First-principles data

tetragonal Co<sub>2</sub>Mg<sub>2</sub>Si (P4/mbm, tetragonal) by PBEsol+SOC => density of states within about 0.2 eV of the Fermi level 0.696 states/eV per atom